Calculated properties

Al5Co2Ir2Rh (No. 123) | r²SCAN+SOC | mean density of states in a window of roughly ±0.2 eV centred on EF 0.179 states/eV per atom | largest single-site spin moment (m_max) 0.606 μB | largest magnitude of the atomic orbital moment μL 0.019 μB
Ga2LaPt (No. 65), (010) plane strained biaxially by -1.5% | DFT-PBEsol | mean density of states in a window of roughly ±0.2 eV centred on EF 0.556 states/eV per atom | E_strained − E_unstrained 5.884 meV per atom | ⟨σ∥⟩ (tension positive) -2.957 GPa
FeHf3Sb2Zr3 (No. 189) | HSE03+SOC | mean density of states in a window of roughly ±0.2 eV centred on EF 0.681 states/eV per atom
BiS2SnY4 (No. 10) | r²SCAN+SOC | mean density of states in a window of roughly ±0.2 eV centred on EF 0.326 states/eV per atom
Mo2ReS3Se3 (No. 8) | r²SCAN+D3(BJ) | mean density of states in a window of roughly ±0.2 eV centred on EF 0.403 states/eV per atom
La2NiOsRu2 (No. 12) | optB88-vdW | mean density of states in a window of roughly ±0.2 eV centred on EF 0.705 states/eV per atom
CoScSi2Ti (No. 12) | DFT-PBEsol | mean density of states in a window of roughly ±0.2 eV centred on EF 0.588 states/eV per atom
AsAu3S2Se (No. 8) | optB88-vdW (remark: doubtful) | mean density of states in a window of roughly ±0.2 eV centred on EF 0.070 states/eV per atom
BiInZn (No. 8) | DFT-PBEsol | mean density of states in a window of roughly ±0.2 eV centred on EF 0.466 states/eV per atom
AgIn (No. 166) | DFT (r2SCAN) | mean density of states in a window of roughly ±0.2 eV centred on EF 0.353 states/eV per atom | avg. Fermi velocity vF 12.06 10⁵ m/s | energy difference ΔE with respect to the P4mm phase -3.48 meV per atom
AlO3Sr (No. 221), at the lattice parameters of SrFeO3 | DFT-PBEsol | mean density of states in a window of roughly ±0.2 eV centred on EF 0.768 states/eV per atom
GeLaMn2Si (No. 107), (001) plane strained biaxially by +0.5% | MS-PBEl | mean density of states in a window of roughly ±0.2 eV centred on EF 0.615 states/eV per atom | spin polarisation in the vicinity of the Fermi level -47.69 % | largest single-site spin moment (m_max) 2.378 μB | E_strained − E_unstrained 0.410 meV per atom | ⟨σ∥⟩ (tension positive) 1.075 GPa
TiNb9 (P4/mmm) | DFT (r2SCAN) | mean density of states in a window of roughly ±0.2 eV centred on EF 1.552 states/eV per atom
CTa2 (No. 140) | DFT-PBEsol | mean density of states in a window of roughly ±0.2 eV centred on EF 0.438 states/eV per atom
Ir3Cu2 (R-3m) | DFT-PBEsol | mean density of states in a window of roughly ±0.2 eV centred on EF 0.918 states/eV per atom
AuInPdZr (No. 216) | SCAN | mean density of states in a window of roughly ±0.2 eV centred on EF 0.407 states/eV per atom | avg. Fermi velocity vF 6.424 10⁵ m/s